First-principles data

When Ba5Bi4 [Cmce] is calculated with r2SCAN (remark: doubtful: the gap is so narrow that the bands may be inverted), the directional harmonic mean hole mass ⟨1/m_h*⟩⁻¹ is 0.531 m_e.
We ran r2SCAN on Tl4SiGeS10 [#1] (remark: doubtful) and found that its directional harmonic mean hole mass ⟨1/m_h*⟩⁻¹ is 1.028 m_e.
When Na2AgTlF6 [#146] (-1% biaxial strain in the (11-20) plane) is calculated with PBEsol (remark: doubtful), the directional harmonic mean hole mass ⟨1/m_h*⟩⁻¹ is 7.274 m_e.
We ran AM05 on KNbO3 [Amm2] (at 2.5 GPa) (remark: doubtful) and found that its directional harmonic mean hole mass ⟨1/m_h*⟩⁻¹ is 1.591 m_e.
We ran rev-vdW-DF2 on SnGe5N8 [F-43m] (on the lattice of SnSi5N8) and found that its directional harmonic mean hole mass ⟨1/m_h*⟩⁻¹ is 0.924 m_e.
We ran SOGGA on phenanthrene (C14H10) (at 1 GPa) and found that its directional harmonic mean hole mass ⟨1/m_h*⟩⁻¹ is 1.950 m_e.
We ran PBEsol+D3 on Ca4Cd2As2BiSb [#8] (on the lattice of Ca4Mg2As2BiSb) and found that its directional harmonic mean hole mass ⟨1/m_h*⟩⁻¹ is 0.238 m_e.
When In2B3N5 [#119] is calculated with TASK (remark: doubtful), the directional harmonic mean hole mass ⟨1/m_h*⟩⁻¹ is 0.525 m_e.
When Sr2Sc2O5 [#123] (on the lattice of Sr2Lu2O5) is calculated with v2-sregTM (remark: doubtful), the directional harmonic mean hole mass ⟨1/m_h*⟩⁻¹ is 1.261 m_e.
We ran r²SCAN+D3(BJ) on C6H10Se6 [#5] (at 6 GPa) and found that its directional harmonic mean hole mass ⟨1/m_h*⟩⁻¹ is 2.290 m_e.
We ran AK13 on ordered GaSe0.5S0.5 [#10] and found that its directional harmonic mean hole mass ⟨1/m_h*⟩⁻¹ is 0.804 m_e.
We ran MVS on BaAgBiS3 [#11] (remark: doubtful) and found that its directional harmonic mean hole mass ⟨1/m_h*⟩⁻¹ is 1.608 m_e.